Computed values

[r²SCAN with a full core hole] amorphous In-Ga-Zn oxide (In:Ga:Zn = 4:1:1), O atom (neighbours In at 2.09 Å (which has 4 O), In at 2.14 Å (5 O), In at 2.19 Å (5 O), In at 2.29 Å (6 O); 2.28 Å from the defect) at an O vacancy (charge +2; the missing O was bonded to 4 In; nearest metals In at 2.2 Å, In at 2.4 Å, In at 2.5 Å, In at 2.7 Å and In at 3.6 Å), 1 eV broadening, energy scale calibrated to ZnO's measured peak (remark: such values missed their lab check; a learned potential made the glass): onset of the O K-edge absorption (where the cross-section reaches 0.25 Mb) = 531.84 eV, centroid of the O K-edge absorption (over 528 to 548 eV) = 538.34 eV, peak energy of the O K-edge absorption (1st of 2 peaks) = 533.6 eV, peak energy of the O K-edge absorption (2nd of 2 peaks) = 540.1 eV
[r²SCAN+rVV10] β-Si3N4(0001) with 6.0 NH2 and 6.0 NH per nm², band of the symmetric C-H stretch of CH2 bonded to C and Si (mixed with the symmetric C-H stretch of CH3 bonded to O; one mode per cell) at the reacting site after the step N-H* + Si(nPr)(OMe)3 → N-Si(nPr)(OMe)2* + MeOH, 1.5 nm² cell (remark: such values missed their lab check in r2SCAN+rVV10; the product may have lower forms): harmonic wavenumber = 2978 cm-1, anharmonic wavenumber (Morse estimate) = 2847 cm-1, harmonic wavenumber with D in place of H = 2165 cm-1
[PBE0-D3(BJ)//ωB97X-D3(BJ)] gaseous Zr(OMe)4(OMe2), name: (dimethyl ether)tetramethoxozirconium (remark: not checked against measurements): vertical ionization energy = 8.69 eV, adiabatic ionization energy = 7.91 eV, adiabatic electron affinity (the anion is in loosely held pieces) = 1.06 eV, anion vertical detachment energy (the anion is in loosely held pieces) = 2.86 eV
[r²SCAN+rVV10] low-cristobalite SiO2(101) (single-silanol coverage: 4.9 nm⁻²), band of the antisymmetric Si-C stretch of CH3 bonded to Si (mixed with the motion of the slab's own bonds; rock of CH3 bonded to Si; 2 modes per cell) at the reacting site before the step O-SiMe3* + AlMe3 → O-AlMe2* + SiMe4 (earlier: SiMe3(NMe2) binds at O-H and loses NMe2 as HNMe2), A_cell = 1.6 nm² (remark: such values missed their lab check in r2SCAN+rVV10; less sure, as it couples to atoms that were held): harmonic wavenumber of the band's lowest mode = 688 cm-1, harmonic wavenumber of the band's highest mode = 692 cm-1